Calculated properties

## FeCo4Pd3Pt2 (space group Pmmm, no. 47)
PBEsol results
atomic volume: 12.9 Å^3/atom